Calculated properties

compound  system  functional  remark  distance between the attacked Sr and the leaving O [Å]  distance between the attacked Sr and the attacking H of the molecule [Å]  distance between the attacking H of the molecule and the transferred H [Å]  d(O_leaving–H_transferred) [Å]
a-SrTiO3  reaction Sr-O + H2 → Sr-H + H-O of one molecule with one Sr-O bond, at one 2.55 Å bond picked for a low transition state, with the attacked Sr bonded to 8 O, and the leaving O to 2 Ti and 2 Sr at angles of 99°, 118° and 155° to the bond, in the product  r²SCAN+rVV10  a learned potential made the glass; other bonds change too; reducing the cations instead may be far more favourable; the attacked bond doesn't fully break  2.75  2.43  2.91  0.99